crystal  space group  method  computed energy band gap [eV]
Y2OS2  P21/c  HSE  3.57
stannite-type GaZn2CuSe4  -  DD-RSH-CAM with spin-orbit coupling  2.50
Mg3Hg12RuS16  I-43m  r2SCANh  0.63
BeZn4S5  I-4m2  HSE  3.76